Relaxed structures from a DFT study of SiH3SiH2 adsorbed on Si-terminated NiSi2(111) precovered with 1.7 PF3 per nm²

They can include metastable forms and reference structures, such as a clean host or a free molecule. Learned potentials proposed many of the starting structures, and made any amorphous part.

A slab (F6H5Ni36P2Si74), relaxed in rev-vdW-DF2 with the first 54 atoms held:
123
Lattice="11.5344 0 0 -5.7672 9.9891 0 0 0 30" pbc="T T F"
Si 0 2.22 6
Si 3.845 2.22 6
Si 7.69 2.22 6
Si -1.922 5.55 6
Si 1.922 5.55 6
Si 5.767 5.55 6
Si -3.845 8.879 6
Si 0 8.879 6
Si 3.845 8.879 6
Ni 1.922 1.11 6.785
Ni 5.767 1.11 6.785
Ni 9.612 1.11 6.785
Ni 0 4.44 6.785
Ni 3.845 4.44 6.785
Ni 7.69 4.44 6.785
Ni -1.922 7.769 6.785
Ni 1.922 7.769 6.785
Ni 5.767 7.769 6.785
Si 0 0 7.57
Si 3.845 0 7.57
Si 7.69 0 7.57
Si -1.922 3.33 7.57
Si 1.922 3.33 7.57
Si 5.767 3.33 7.57
Si -3.845 6.659 7.57
Si 0 6.659 7.57
Si 3.845 6.659 7.57
Si 1.922 1.11 9.139
Si 5.767 1.11 9.139
Si 9.612 1.11 9.139
Si 0 4.44 9.139
Si 3.845 4.44 9.139
Si 7.69 4.44 9.139
Si -1.922 7.769 9.139
Si 1.922 7.769 9.139
Si 5.767 7.769 9.139
Ni 0 0 9.924
Ni 3.845 0 9.924
Ni 7.69 0 9.924
Ni -1.922 3.33 9.924
Ni 1.922 3.33 9.924
Ni 5.767 3.33 9.924
Ni -3.845 6.659 9.924
Ni 0 6.659 9.924
Ni 3.845 6.659 9.924
Si 0 2.22 10.709
Si 3.845 2.22 10.709
Si 7.69 2.22 10.709
Si -1.922 5.55 10.709
Si 1.922 5.55 10.709
Si 5.767 5.55 10.709
Si -3.845 8.879 10.709
Si 0 8.879 10.709
Si 3.845 8.879 10.709
Si -1.888 3.312 12.268
Si 1.96 3.309 12.275
Si 5.799 3.309 12.275
Si -3.811 6.643 12.275
Si 0.035 6.643 12.275
Si 3.877 6.641 12.284
Si -5.731 9.968 12.275
Si -1.889 9.97 12.282
Si 1.954 9.969 12.275
Ni 0.036 2.2 13.045
Ni 7.728 2.201 13.046
Ni -1.885 5.529 13.046
Ni 3.882 2.201 13.07
Ni 1.951 5.524 13.058
Ni 5.81 5.524 13.058
Ni -3.81 8.858 13.067
Ni 0.037 8.858 13.07
Ni 3.88 8.868 13.057
Si 1.959 1.089 13.842
Si 5.809 1.09 13.842
Si -1.884 7.745 13.844
Si 9.651 1.098 13.854
Si 0.031 4.413 13.855
Si 3.883 4.421 13.86
Si 7.736 4.414 13.855
Si 1.964 7.745 13.86
Si 5.802 7.745 13.858
Si 0.08 2.176 15.427
Si 7.72 2.174 15.427
Si -1.866 5.548 15.427
Si 1.939 5.496 15.445
Si 5.857 5.494 15.443
Si 3.897 8.89 15.442
Si 3.9 2.198 15.475
Si -3.8 8.841 15.471
Si 0.063 8.843 15.476
Ni 1.967 1.082 16.131
Ni 5.832 1.084 16.128
Ni -1.869 7.729 16.133
Ni 9.668 1.097 16.162
Ni 0.038 4.399 16.164
Ni 3.899 4.42 16.162
Ni 7.761 4.399 16.163
Ni 1.987 7.73 16.162
Ni 5.81 7.73 16.159
Si -1.868 3.298 16.825
Si 3.899 6.627 16.812
Si 1.974 3.293 16.941
Si 5.825 3.294 16.94
Si -3.786 6.627 16.931
Si 0.047 6.629 16.942
Si -5.713 9.961 16.929
Si -1.87 9.957 16.901
Si 1.975 9.963 16.94
Si 4.004 0.048 19.243
P -1.874 3.295 19.242
P 3.914 6.641 19.166
H 4.08 1.494 19.644
H -0.489 9.362 19.666
F 5.118 5.947 19.897
F 2.715 5.956 19.915
F 3.924 8.033 19.894
F -0.667 2.603 19.975
F 8.462 2.596 19.979
F -1.876 4.683 19.979
H -3.695 7.582 19.961
H -4.863 9.708 19.988
Si -3.58 9.024 20.34
H -3.389 9.11 21.821

A slab (F6H5Ni36P2Si74), relaxed in rev-vdW-DF2 with the first 54 atoms held:
123
Lattice="11.5344 0 0 -5.7672 9.9891 0 0 0 30" pbc="T T F"
Si 0 2.22 6
Si 3.845 2.22 6
Si 7.69 2.22 6
Si -1.922 5.55 6
Si 1.922 5.55 6
Si 5.767 5.55 6
Si -3.845 8.879 6
Si 0 8.879 6
Si 3.845 8.879 6
Ni 1.922 1.11 6.785
Ni 5.767 1.11 6.785
Ni 9.612 1.11 6.785
Ni 0 4.44 6.785
Ni 3.845 4.44 6.785
Ni 7.69 4.44 6.785
Ni -1.922 7.769 6.785
Ni 1.922 7.769 6.785
Ni 5.767 7.769 6.785
Si 0 0 7.57
Si 3.845 0 7.57
Si 7.69 0 7.57
Si -1.922 3.33 7.57
Si 1.922 3.33 7.57
Si 5.767 3.33 7.57
Si -3.845 6.659 7.57
Si 0 6.659 7.57
Si 3.845 6.659 7.57
Si 1.922 1.11 9.139
Si 5.767 1.11 9.139
Si 9.612 1.11 9.139
Si 0 4.44 9.139
Si 3.845 4.44 9.139
Si 7.69 4.44 9.139
Si -1.922 7.769 9.139
Si 1.922 7.769 9.139
Si 5.767 7.769 9.139
Ni 0 0 9.924
Ni 3.845 0 9.924
Ni 7.69 0 9.924
Ni -1.922 3.33 9.924
Ni 1.922 3.33 9.924
Ni 5.767 3.33 9.924
Ni -3.845 6.659 9.924
Ni 0 6.659 9.924
Ni 3.845 6.659 9.924
Si 0 2.22 10.709
Si 3.845 2.22 10.709
Si 7.69 2.22 10.709
Si -1.922 5.55 10.709
Si 1.922 5.55 10.709
Si 5.767 5.55 10.709
Si -3.845 8.879 10.709
Si 0 8.879 10.709
Si 3.845 8.879 10.709
Si -1.891 3.308 12.275
Si 1.955 3.309 12.268
Si 5.804 3.309 12.275
Si -3.812 6.641 12.284
Si 0.034 6.642 12.275
Si 3.878 6.642 12.275
Si -5.736 9.967 12.275
Si -1.886 9.967 12.275
Si 1.955 9.97 12.282
Ni 0.037 2.198 13.046
Ni 3.88 2.198 13.045
Ni 1.958 5.526 13.046
Ni 7.726 2.2 13.067
Ni -1.879 5.525 13.058
Ni 5.795 5.524 13.057
Ni -3.809 8.867 13.058
Ni 0.035 8.857 13.07
Ni 3.882 8.857 13.07
Si 5.803 1.089 13.842
Si 9.652 1.089 13.844
Si 1.96 7.743 13.842
Si 1.96 1.096 13.855
Si 0.045 4.412 13.855
Si 3.875 4.412 13.854
Si 7.727 4.421 13.858
Si -1.888 7.746 13.861
Si 5.809 7.745 13.86
Si 0.03 2.172 15.427
Si 3.923 2.172 15.427
Si -1.83 5.499 15.443
Si 1.977 5.546 15.427
Si 5.784 5.499 15.442
Si -3.79 8.892 15.445
Si 7.745 2.2 15.471
Si 0.047 8.842 15.475
Si 3.908 8.843 15.475
Ni 5.814 1.085 16.131
Ni 9.675 1.084 16.133
Ni 1.978 7.726 16.128
Ni 1.977 1.097 16.164
Ni 0.071 4.398 16.163
Ni 3.884 4.397 16.162
Ni 7.745 4.422 16.159
Ni -1.878 7.732 16.163
Ni 5.833 7.732 16.162
Si 1.977 3.298 16.825
Si -3.79 6.628 16.812
Si -1.865 3.295 16.93
Si 5.819 3.296 16.929
Si 0.06 6.627 16.94
Si 3.893 6.627 16.94
Si -5.717 9.963 16.942
Si -1.865 9.962 16.941
Si 1.977 9.96 16.901
P 1.967 3.302 19.242
P -3.792 6.606 19.166
Si 1.966 9.829 19.243
H 0.752 9.042 19.649
H 3.188 9.062 19.663
F -2.587 5.91 19.894
F 6.544 5.901 19.896
F -3.796 7.986 19.917
F 0.761 2.606 19.971
F 3.166 2.604 19.98
H 6.474 2.691 19.993
H 8.898 2.741 19.954
F 1.966 4.688 19.981
Si 7.708 1.92 20.339
H 7.737 1.713 21.82

A slab (F6H5Ni36P2Si74), relaxed in rev-vdW-DF2 with the first 54 atoms held:
123
Lattice="11.5344 0 0 -5.7672 9.9891 0 0 0 30" pbc="T T F"
Si 0 2.22 6
Si 3.845 2.22 6
Si 7.69 2.22 6
Si -1.922 5.55 6
Si 1.922 5.55 6
Si 5.767 5.55 6
Si -3.845 8.879 6
Si 0 8.879 6
Si 3.845 8.879 6
Ni 1.922 1.11 6.785
Ni 5.767 1.11 6.785
Ni 9.612 1.11 6.785
Ni 0 4.44 6.785
Ni 3.845 4.44 6.785
Ni 7.69 4.44 6.785
Ni -1.922 7.769 6.785
Ni 1.922 7.769 6.785
Ni 5.767 7.769 6.785
Si 0 0 7.57
Si 3.845 0 7.57
Si 7.69 0 7.57
Si -1.922 3.33 7.57
Si 1.922 3.33 7.57
Si 5.767 3.33 7.57
Si -3.845 6.659 7.57
Si 0 6.659 7.57
Si 3.845 6.659 7.57
Si 1.922 1.11 9.139
Si 5.767 1.11 9.139
Si 9.612 1.11 9.139
Si 0 4.44 9.139
Si 3.845 4.44 9.139
Si 7.69 4.44 9.139
Si -1.922 7.769 9.139
Si 1.922 7.769 9.139
Si 5.767 7.769 9.139
Ni 0 0 9.924
Ni 3.845 0 9.924
Ni 7.69 0 9.924
Ni -1.922 3.33 9.924
Ni 1.922 3.33 9.924
Ni 5.767 3.33 9.924
Ni -3.845 6.659 9.924
Ni 0 6.659 9.924
Ni 3.845 6.659 9.924
Si 0 2.22 10.709
Si 3.845 2.22 10.709
Si 7.69 2.22 10.709
Si -1.922 5.55 10.709
Si 1.922 5.55 10.709
Si 5.767 5.55 10.709
Si -3.845 8.879 10.709
Si 0 8.879 10.709
Si 3.845 8.879 10.709
Si -1.891 3.308 12.275
Si 1.955 3.309 12.268
Si 5.804 3.309 12.275
Si -3.812 6.641 12.284
Si 0.034 6.643 12.275
Si 3.878 6.642 12.275
Si -5.736 9.967 12.275
Si -1.886 9.967 12.275
Si 1.955 9.97 12.282
Ni 0.036 2.198 13.046
Ni 3.88 2.198 13.045
Ni 1.958 5.526 13.046
Ni 7.726 2.2 13.067
Ni -1.879 5.525 13.058
Ni 5.795 5.525 13.057
Ni -3.809 8.868 13.058
Ni 0.035 8.857 13.07
Ni 3.882 8.857 13.07
Si 5.803 1.089 13.842
Si 9.652 1.089 13.844
Si 1.96 7.743 13.842
Si 1.961 1.097 13.855
Si 0.045 4.412 13.854
Si 3.875 4.412 13.854
Si 7.727 4.422 13.858
Si -1.888 7.746 13.86
Si 5.809 7.746 13.86
Si 0.03 2.172 15.427
Si 3.923 2.173 15.427
Si -1.83 5.499 15.443
Si 1.977 5.546 15.427
Si 5.784 5.5 15.442
Si -3.79 8.892 15.445
Si 7.745 2.2 15.471
Si 0.047 8.843 15.475
Si 3.908 8.843 15.476
Ni 5.814 1.085 16.131
Ni 9.674 1.084 16.133
Ni 1.978 7.726 16.128
Ni 1.977 1.097 16.164
Ni 0.071 4.398 16.163
Ni 3.884 4.398 16.162
Ni 7.745 4.423 16.159
Ni -1.878 7.733 16.162
Ni 5.833 7.733 16.162
Si 1.977 3.299 16.825
Si -3.79 6.628 16.812
Si -1.865 3.295 16.93
Si 5.819 3.297 16.929
Si 0.059 6.627 16.94
Si 3.894 6.627 16.94
Si -5.717 9.964 16.942
Si -1.864 9.963 16.941
Si 1.977 9.96 16.901
P 1.969 3.308 19.241
P -3.791 6.612 19.166
Si 1.963 9.826 19.243
H 0.751 9.035 19.646
H 3.187 9.063 19.664
F -2.586 5.917 19.895
F 6.545 5.909 19.898
F -3.795 7.994 19.913
F 0.762 2.618 19.973
F 3.167 2.611 19.981
H 6.459 2.683 19.992
H 8.884 2.742 19.957
F 1.97 4.697 19.976
Si 7.696 1.917 20.34
H 7.723 1.71 21.821

A slab (F6H5Ni36P2Si74), relaxed in rev-vdW-DF2 with the first 54 atoms held:
123
Lattice="11.5344 0 0 -5.7672 9.9891 0 0 0 30" pbc="T T F"
Si 0 2.22 6
Si 3.845 2.22 6
Si 7.69 2.22 6
Si -1.922 5.55 6
Si 1.922 5.55 6
Si 5.767 5.55 6
Si -3.845 8.879 6
Si 0 8.879 6
Si 3.845 8.879 6
Ni 1.922 1.11 6.785
Ni 5.767 1.11 6.785
Ni 9.612 1.11 6.785
Ni 0 4.44 6.785
Ni 3.845 4.44 6.785
Ni 7.69 4.44 6.785
Ni -1.922 7.769 6.785
Ni 1.922 7.769 6.785
Ni 5.767 7.769 6.785
Si 0 0 7.57
Si 3.845 0 7.57
Si 7.69 0 7.57
Si -1.922 3.33 7.57
Si 1.922 3.33 7.57
Si 5.767 3.33 7.57
Si -3.845 6.659 7.57
Si 0 6.659 7.57
Si 3.845 6.659 7.57
Si 1.922 1.11 9.139
Si 5.767 1.11 9.139
Si 9.612 1.11 9.139
Si 0 4.44 9.139
Si 3.845 4.44 9.139
Si 7.69 4.44 9.139
Si -1.922 7.769 9.139
Si 1.922 7.769 9.139
Si 5.767 7.769 9.139
Ni 0 0 9.924
Ni 3.845 0 9.924
Ni 7.69 0 9.924
Ni -1.922 3.33 9.924
Ni 1.922 3.33 9.924
Ni 5.767 3.33 9.924
Ni -3.845 6.659 9.924
Ni 0 6.659 9.924
Ni 3.845 6.659 9.924
Si 0 2.22 10.709
Si 3.845 2.22 10.709
Si 7.69 2.22 10.709
Si -1.922 5.55 10.709
Si 1.922 5.55 10.709
Si 5.767 5.55 10.709
Si -3.845 8.879 10.709
Si 0 8.879 10.709
Si 3.845 8.879 10.709
Si -1.894 3.308 12.281
Si 1.95 3.305 12.272
Si 5.799 3.308 12.28
Si -3.813 6.642 12.284
Si 0.032 6.633 12.284
Si 3.879 6.64 12.287
Si -5.734 9.98 12.271
Si -1.889 9.97 12.267
Si 1.957 9.968 12.285
Ni 3.871 2.189 13.045
Ni -3.81 8.878 13.036
Ni 0.035 2.201 13.063
Ni 7.722 2.192 13.065
Ni -1.885 5.525 13.056
Ni 1.956 5.511 13.059
Ni 5.799 5.527 13.056
Ni 0.024 8.856 13.064
Ni 3.897 8.869 13.063
Si 5.795 1.088 13.84
Si 3.884 4.403 13.828
Si 7.727 4.415 13.85
Si -1.903 7.745 13.841
Si 1.964 7.743 13.754
Si 5.819 7.746 13.844
Si 1.955 1.093 13.866
Si 9.652 1.095 13.863
Si 0.032 4.412 13.858
Si 3.894 2.171 15.43
Si -3.792 8.895 15.413
Si 0.046 2.19 15.454
Si 7.739 2.192 15.469
Si -1.855 5.503 15.456
Si 1.98 5.499 15.481
Si 5.81 5.502 15.459
Si 0.06 8.829 15.471
Si 3.92 8.855 15.486
Ni 2.009 7.716 15.988
Ni 5.807 1.071 16.129
Ni 3.907 4.378 16.112
Ni -1.893 7.738 16.127
Ni 5.851 7.738 16.131
Ni 1.969 1.089 16.181
Ni 9.668 1.087 16.163
Ni 0.048 4.407 16.165
Ni 7.744 4.414 16.159
Si -3.787 6.643 16.841
Si -1.873 3.297 16.925
Si 1.979 3.307 16.892
Si 5.815 3.278 16.903
Si 3.903 6.622 16.884
Si 0.074 6.657 16.913
Si -5.719 9.94 16.933
Si -1.873 9.942 16.921
Si 1.965 9.921 16.892
H 3.824 6.595 18.389
Si 1.696 9.287 19.146
P 7.556 6.292 19.19
Si 0.405 7.282 19.166
F 6.213 5.628 19.662
H 3.054 8.97 19.7
F 3.923 2.402 19.922
H 1.176 6.217 19.89
H -0.896 7.465 19.889
H 6.849 0.379 19.984
F -2.94 5.401 19.96
P 2.902 3.61 20.14
F -3.977 7.562 20.113
F 1.613 2.737 20.486
F 3.322 3.949 21.644
